Calculated properties

Formula & Symmetry & System & measured & Functional & Remark & Result \\
\hline
amorphous InGaZnO_x (In/Ga/Zn molar ratio 5/1/3) & - & O atom (bonded to 3 In; 3.19 Å from the defect) at an O vacancy (charge 0; the missing O was bonded to 4 In; nearest metals In at 1.8 Å, In at 1.9 Å, In at 1.9 Å, In at 3.6 Å and In at 3.7 Å) & - & r²SCAN & such values missed their lab check; a learned potential made the glass & C_Q(¹⁷O) 5.18 MHz; quadrupolar asymmetry 0.39 \\
amorphous Al2O3 between W(110) electrodes with 6.2 more O per nm² & - & Al atom (bonded to 4 O at 1.83 to 1.92 Å and 1 W at 3.22 Å; 2.0 Å from the defect's centre; 2.8 Å into the amorphous Al2O3 from the electrode's outer plane) at an O vacancy (1.4 Å outside the electrode's outer plane) in a stack & - & r2SCAN ΔSCF & atoms' shifts narrowly missed their lab check; one small model of the interface; the stack has a lower, rebuilt form; the oxide's binding energies are probably too high & Al 2p BE (vs. EF, calibrated to one measured line) 74.54 eV \\
hydroxylated α-Al2O3(0001), with 15.3 bridging OH per nm² & - & loss peak (mostly the O-H stretch of OH bonded to two Al; the higher in wavenumber of 2 such) in the infrared difference spectrum (after less before, reacting groups only, field normal to the surface, 20 cm-1 line width) of the step O-H* + RuCp2 → O-Ru(C5H5)* + CpH, 1.4 nm² cell & - & r2SCAN+rVV10 & such values missed their lab check in r2SCAN+rVV10; the product may have lower forms & harmonic frequency ω 3865 cm^-1 \\
interstitial H in amorphous SnO2 & - & charge +1, as a hydroxyl whose O is bonded to Sn at 2.08 Å, Sn at 2.16 Å, with the next O 2.02 Å from H & - & r²SCAN & a learned potential made the glass; this method's wavenumbers just missed their lab check & calculated harmonic O-H stretch frequency 3560 cm^-1; O–H bond length 0.975 angstrom; QTAIM charge of H 0.62 e \\
cubic Y2O3 & Ia-3, cubic & Ca–H defect pair (Ca_{Y}–H_{i}), energetically preferred configuration in each charge state & - & HSEsol & the supercell may bias an open shell's anisotropy; not checked against measurements & lowest principal elastic dipole moment at charge +1 and EF = Ev (positive sign: defect expands the lattice) 3.3 eV; middle of the three eigenvalues of the elastic dipole P, charge state q = +1, Fermi level pinned at the VBM, P > 0 for expansion 3.6 eV; largest eigenvalue of the defect force-dipole tensor at charge +1, with the Fermi level at the valence band edge (positive when the defect expands the lattice) 9.4 eV \\
β-Si3N4(0001) with 6.0 NH2 and 6.0 NH per nm² & - & reaction N-ZrCl2(NH2)* + NH3 → N-ZrCl(NH2)2* + HCl (co-reactant's ligand exchange; following N-H* + ZrCl4 → N-ZrCl3* + HCl and then N-ZrCl3* + NH3 → N-ZrCl2(NH2)* + HCl; the grafted Zr is bonded to one N and three NH2 of the surface), 1.50 nm² cell & - & r2SCAN+rVV10 & - & length of the newly formed Zr–N bond in the product 2.09 angstrom \\
AlN (wurtzite), Zr content 6.25% of cation sites, compensating cation vacancies 2.08% of cation sites & - & (0001) film biaxially strained by -3%, one Al44Zr3N48 SQS, P reversal in 48 f.u., lowest path found, path unconstrained & - & HSE06 on r2SCAN+rVV10 geometries & not checked against measurements & ΔEsw (switching barrier) 67.5 meV per formula unit \\
Ge monomer on Fe(100) & - & - & - & transition-state theory on r2SCAN+rVV10 with RPBE's prefactor & this method missed its lab check on barriers & k_hop per path along the easiest direction (T = 25 °C) 1.2e-09 s⁻¹; k_hop per path along the easiest direction (T = 100 °C) 2.5e-05 s⁻¹; k_hop per path along the easiest direction (T = 250 °C) 2.0 s⁻¹; k_hop per path along the easiest direction (T = 400 °C) 1100 s⁻¹ \\
N on O's site near the interface of amorphous SiO2 on amorphous InGaZnO4 & - & 3.0 Å into the amorphous InGaZnO4 from interface 1, at a site bonded to 1 Ga + 1 In + 2 Zn & - & r²SCAN & one site in one model; one charge is only metastable; the glass itself may hold the carrier; includes a wider rearrangement of the stack; not converged with the cell's size; an unsure charge correction; its depth differs with its charge; the same calculation in HSE06 missed its lab check & (+4/+3) charge transition level above the VBM of amorphous InGaZnO4 1.64 eV; (+3/+2) charge transition level above the VBM of amorphous InGaZnO4 1.57 eV \\
V_O defect in the interface region of a-La2O3 on a-SiO2 & - & 3.1 Å from interface 1 in a-La2O3, coordinated by 4 La & - & HSE & one site in one model; the glass itself may hold the carrier; a charge may be bound only by the small cell; this method missed its lab check & (0/-1) charge transition level above the VBM of amorphous La2O3 4.39 eV; separation between the amorphous La2O3 conduction-band edge and the 0/-1 trap level, EC − Et 0.33 eV; (0/-1) charge transition level above the VBM of amorphous SiO2 6.50 eV; separation between the amorphous SiO2 conduction-band edge and the 0/-1 trap level, EC − Et 0.97 eV \\
bilayer of MoSiGeN4 (N-Si-N-Mo-N-Ge-N from the bottom) on MoSi2N4 in AbBcBbA AcCbCcA stacking & - & stacking notation starts at the bottom, capitals mark anions, common in-plane lattice imposed on the layers & - & optB86b-vdW & not checked against measurements & energy above the AbBcBbA BaAcAaB stacking 79.76 meV per unit cell; van der Waals gap (distance between facing atomic planes) 3.461 angstrom; electrostatic potential of the top vacuum region relative to the bottom one -568.8 mV \\
AlCl2I(ads) → AlCl2(ads) + I(ads) on Al-terminated Ni2Al3(10-11) & - & - & - & rev-vdW-DF2 & this method puts whole depositions too far uphill & surface reaction energy ΔE, each adsorbate in its own cell -0.02 eV \\
surface reaction cyclo[C(CHO)CHCHCHCH](ads) → cyclo[C(CO)CHCHCHCH](ads) + H(ads) on Rh(100) & - & - & - & rev-vdW-DF2 & - & C-H bond length in the transition state (breaking bond) 1.58 angstrom; transition-state imaginary-mode wavenumber with immobile slab atoms, sign dropped 743 cm^-1; total net Bader charge of the adsorbed species in the TS geometry -0.55 e; zero-point energy correction to the forward activation energy -0.17 eV \\
substitutional H at a lattice site 0.8 Å below the stepped Ru(10-15) surface & - & H at the vacancy edge, cost of creating the vacancy included & - & rev-vdW-DF2 & metastable, as the impurity lies lower away from the site & H height above the topmost atoms of the clean surface -0.14 angstrom; H displacement from the ideal lattice site 1.86 angstrom; nearest-neighbor H–Ru distance 1.80 angstrom; AIM atomic charge q_H -0.23 e; greatest distance moved by a host atom 0.08 angstrom \\
amorphous HfO2 surface at a coverage of 6.7 OH per nm² & - & surface Hf atom (bonded to 6 O, and to Cl of the adsorbate; 3.1 Å below the adsorbate-free surface's top heavy atom) beside intact adsorbed InCl3, surface coverage 0.84 nm⁻² & - & PBEsol ΔSCF on r2SCAN+rVV10 geometries & its lab check passed, but had no case like this; one small patch, and a learned potential made the glass; less sure for a transition metal in a compound & hafnium 4f7/2 core-electron binding energy shift (ΔCEBE) from the same level in the substrate 0.59 eV \\
antipolar orthorhombic (Pbca) Hf0.5Zr0.5O2 co-doped with 6.25 cat.% Y and 6.25 cat.% Ta & - & lattice-matched to the polar phase's (001) plane under 0% biaxial strain, own minimum-energy orientation, cation disorder from a single Hf14Zr14Y2Ta2O64 SQS & - & r2SCAN+rVV10 & - & unit-cell volume per cation site 33.35 Å3; σin-plane, mean (+ tensile, − compressive) -0.5 GPa \\
TiSi2 & Cmcm, orthorhombic & - & TiSi2 (Fddd): formation enthalpy = -42.9 kcal/mol (298 K) & optB86b-vdW on r2SCAN geometries & - & E_f -0.57 eV atom⁻¹ \\
reaction Hf(CH3O)(MeCp)2N* + H* → Hf(MeCp)2N* + CH3OH* on Hf/N-terminated HfN(100) & - & - & - & r2SCAN+rVV10//rev-vdW-DF2 & the same calculation in rev-vdW-DF2 missed its lab check; a much lower path may exist & activation energy Ea (reference: reactants adsorbed separately) 3.00 eV \\
wurtzite GaN & P63mc & Li on Ga's site next to P on N's site, charge +1, spin 1/2, about C1 symmetry, nucleus: Li with 3 N at 1.88 to 2.00 Å, 1 P at 2.28 Å and 3 Ga at 2.49 to 2.72 Å, part of the defect, 2.28 Å from the atom with the most spin & - & HSE & this charge is never the stable one & ⁷Li A-tensor eigenvalue with the smallest absolute value 5.63 MHz; intermediate-magnitude principal value of the ⁷Li hyperfine tensor 5.97 MHz; ⁷Li principal hyperfine coupling constant of largest magnitude 9.28 MHz \\
amorphous InGaZnO_x (In/Ga/Zn molar ratio 3/1/1) & - & O atom (neighbours Zn at 1.93 Å (which has 4 O), In at 2.10 Å (5 O), In at 2.18 Å (6 O), In at 2.22 Å (6 O)), quenched, defect-free, sample ID 5, 1 eV broadening applied, energy calibrant: measured ZnO peak & - & LAK with a full core hole on r2SCAN geometries & such values missed their lab check; a learned potential made the glass & oxygen K-edge photoabsorption onset (defined by σ reaching 0.25 Mb) 532.00 eV; intensity-weighted mean energy of the O K-edge absorption (528–548 eV) 538.37 eV; O K-edge XANES peak energy (peak 1 of 3) 534.0 eV; E_peak (O K-edge XAS, 2nd of 3 peaks) 536.4 eV; O K-edge XAS peak energy E_peak (3rd of 3) 538.0 eV \\
amorphous InGaO_x (In/Ga = 1/2) & - & O atom (neighbours Ga at 1.85 Å (which has 4 O), Ga at 1.93 Å (5 O), Ga at 1.93 Å (5 O); 3.09 Å from the defect) at an O vacancy (charge 0; the missing O was bonded to 3 Ga; nearest metals Ga at 1.6 Å, Ga at 1.7 Å, Ga at 2.3 Å, Ga at 2.9 Å and Ga at 3.1 Å) & - & LAK with a full core hole on r2SCAN geometries & such values missed their lab check; a learned potential made the glass & O K-edge absorption onset shift relative to the same atom without the defect -0.50 eV; O K-edge absorption centroid shift relative to the same atom without the defect 0.16 eV \\
gaseous MgCp(vinyl) & - & name: (cyclopentadienyl)(vinyl)magnesium & - & CCSD(T)//ωB97X-D3(BJ) & not checked against measurements; the ion is at best metastable & adiabatic electron affinity -0.03 eV; anion vertical electron detachment energy (VEDE) 0.50 eV \\
the aqueous cleavage of the Zr-O bond of ZrF3-OSi(OH)3 (a cluster model of a silicate of Zr) by acid hydrolysis with H3O⁺ & - & 3 further explicit waters, etchant at 1 mol/L, hydrolysis & - & PBE0-D3(BJ)/SMD//B3LYP-D4 & this method missed its lab check; includes the metal's uptake of water; the metal may hold too few waters; forms with a further bridge, which can be much lower, were left out & ΔGRC relative to isolated reactants (T = 25 °C) -29.4 kJ/mol; transition-state Gibbs energy with respect to the separated reactants (Zr–O scission, 25 °C) -3.3 kJ/mol; Gibbs energy ΔG of the post-reactive complex relative to the reactants at infinite separation (25 °C) -36.7 kJ/mol \\
Co & P63/mmc & step along [1-210] (that of faces tilted towards (10-10)) on the (10-11) surface, unreconstructed, terrace ending in a close pair of planes, one layer high, from the vicinal (30-32) surface with terraces 12.5 Å wide, lowest-energy edge termination in PBEsol, whose least coordinated atom is Co with 8 neighbours & - & r2SCAN+rVV10 on rescaled PBEsol geometries & this method missed its lab check; a single point with large forces left, so relaxing it would change the energy; depends on the convention for the terraces' area, here their perpendicular projection & step energy per repeat unit along the edge 112 meV; step line energy 45.4 meV/Å \\